First-principles data

Calculations on the gas-phase ion-pair formation e⁻ + TaF5(PH3) → TaF4(PH3)⁺ + F⁻ + e⁻ with B2GP-PLYP-D3(BJ)//ωB97X-D3(BJ) (remark: not checked against measurements) yield a thermochemical onset at 0 K of 9.40 eV.

With ωB97M-V//ωB97X-D3(BJ), we obtain for gaseous MoO2(NMe2)2 (name: bis(dimethylamido)dioxomolybdenum) (remark: not checked against measurements) a vertical IP of 8.26 eV, an adiabatic ionisation potential (AIP) of 7.96 eV, an adiabatic electron affinity of 1.11 eV and an anion VDE of 1.97 eV.

With r2SCAN+rVV10, we obtain for SiMe3(OMe) adsorbed on bare Cu(111) (molecularly adsorbed at 1.14 per nm²) an E_def(surface) of 0.05 eV, a deformation energy of the adsorbate of 0.08 eV, an interaction energy of the deformed adsorbate and surface of -0.80 eV and a nonlocal vdW term of the adsorption energy of -0.48 eV.

With r2SCAN, we obtain for an O-vacancy center near the interface of a nitrided SiO₂ gate dielectric on polar-oriented 4H-SiC (3.0 Å into the amorphous SiO2 from interface 1, the Si face, (0001), of 4H-SiC against nitrided SiO2, at a site bonded to 2 Si, Fermi level at the VBM of 4H-SiC, against O2 molecules) (remark: one site in one model; a lower state of another sort isn't counted; not checked against measurements) a defect formation energy in charge state +2 of 3.83 eV.

With HSE06, we obtain for CaGaGe (P6₃/mmc, no. 194) (r2SCAN-relaxed structure) an average carrier speed at the Fermi level of 5.24 ×10⁵ m/s.

With r2SCAN + spin-orbit coupling + Boltzmann transport with a constant mean free path, we obtain for ZrNi₂Si₂ (I4/mmm, no. 139) (r2SCAN-relaxed structure) (remark: not checked against measurements) a transverse Lorentz-force magnetoresistance Δρ/ρ (mean over three axes, B × MFP = 100 T nm) of 0.69 %, a transverse Lorentz-force magnetoresistance Δρ/ρ (mean over three axes, B × MFP = 1000 T nm) of 24 %, a three-axis-averaged longitudinal orbital magnetoresistance at Bλ = 100 T·nm of 0.32 % and a three-axis-averaged longitudinal orbital magnetoresistance at Bλ = 1000 T·nm of 16 %.

Calculations on the reaction B-C + H2 → B-H + H-C of one molecule with one B-C bond in amorphous SiBCN with 8 at.% H (Si₂₈B₂₄N₅₄C₈H₁₀ model) (at one 1.42 Å bond picked for a low product, with the attacked B bonded to 1 N and 1 C, and the leaving C to 1 B and 2 Si at angles of 117° and 125° to the bond) with r2SCAN+rVV10 (remark: the glass is a bond-switching model; other bonds change too; this glass's gap and easiest reactions may be those of defects; the attacked bond doesn't fully break) yield a ZPE of the transition state minus that of the free gas and the empty glass of 0.11 eV and a zero-point vibrational energy correction to the reaction energy (isolated molecule and bare glass as reactants) of 0.30 eV.

Calculations on wurtzite Ga₀.₇₅Sc₀.₂₅N with oxygen substituted on 12.5% of anion sites and a compensating cation-vacancy concentration of 4.17% of cation sites (fully relaxed, single Ga₃₄Sc₁₂N₄₂O₆ SQS, single domain) with HSE06 (remark: not checked against measurements) yield a stiffness coefficient C11 of 279 GPa, a stiffness coefficient C12 of 130 GPa, a stiffness coefficient C13 of 104 GPa, a stiffness coefficient C33 of 245 GPa and a stiffness coefficient C44 of 79 GPa.

With r2SCAN+rVV10, we obtain for tetrakis(dimethylamido)hafnium adsorbed on a full inhibitor layer of ethanol (bound by EtOH + OH* → C2H5O* + H2O; 5.4 per nm²), less one molecule per cell, on a-Al₂O₃ with a surface OH coverage of 7.2 per nm² (1.11 nm² supercell) (remark: one patch of a glass that a learned potential made; the slab has a lower form) a minimum interatomic distance between H of the adsorbed molecule and Al of the substrate surface of 2.67 Å, a height of the precursor Hf atom above the topmost heavy atom of the undisturbed layer of 1.7 Å and a total Bader charge of the adsorbed molecule of 0.03 e.

Calculations on wurtzite Al0.75Sc0.25N with La on 16.7% of the cation sites ((0001) film at +3% biaxial strain, one quasi-random Al28Sc12La8N48 cell) with PBEsol (remark: not checked against measurements) yield a static dielectric constant perpendicular to c at fixed strain of 14.06 and a static dielectric constant along c at fixed strain of 19.05.

With B2GP-PLYP-D3(BJ)//ωB97X-D3(BJ), we obtain for the gas-phase dissociation SnMe(SiH3) → Sn(SiH3) + CH3 (remark: not checked against measurements) a bond dissociation energy (BDE) at 0 K of 2.24 eV.

Calculations on the sixth transition state in the aqueous cleavage of the Si-N bond of Si(OH)-NH at a corner of the cage Si4(NH)6, whose other corners bear H (a cluster model of silicon nitride) by water (helped by H3PO4) (3 further explicit waters, etchant at 1 mol/L, associative path; at this point: Si-N breaks) with ωB97M-V/SMD//B3LYP-D4 yield a Wiberg bond order (WBO) of the silicon–nitrogen bond to the leaving group of 0.20, an IAO charge on the central Si atom of 1.81 e and a partial charge on the leaving nitrogen from intrinsic atomic orbital analysis of -0.99 e.

Calculations on Ga(OAc)⁺ formation via neutral loss of OAc from Ga(OAc)₂⁺ in the gas phase with ωB97M-V//ωB97X-D3(BJ) (remark: not checked against measurements) yield a dissociation energy at 0 K of 4.86 eV.

With PBE0-D3(BJ)//ωB97X-D3(BJ), we obtain for the gas-phase dissociative ionization e⁻ + LaCl2(OMe) → LaCl(OMe) + Cl⁺ + 2 e⁻ (remark: not checked against measurements) a thermochemical onset at 0 K of 18.20 eV.

With ωB97X-D3(BJ), we obtain for gaseous BaMe2 (name: dimethylbarium) a centre-to-ligand Ba–C distance of 2.632 Å and a C–Ba–C angle of 112 deg.

Calculations on Si–N bond cleavage in Si(OH)₂F-NHSiH₃ (silicon nitride cluster model) via acid hydrolysis with aqueous H₃O⁺ (with 3 extra explicit water molecules and 1 M etchant, via an associative route) with DLPNO-CCSD(T)/CBS//B3LYP-D4 plus ωB97M-V/SMD solvation (remark: this method missed its lab check; ωB97M-V's Si-N barriers are far below those from measured etch rates) yield a Gibbs free energy barrier at 25 °C (largest rise from the reactants or any preceding minimum) of 49.7 kJ mol⁻¹ and a decadic logarithm of the Eyring–Polanyi rate per bond in s⁻¹ at 25 °C with etchant at 1 mol dm⁻³ of 4.1.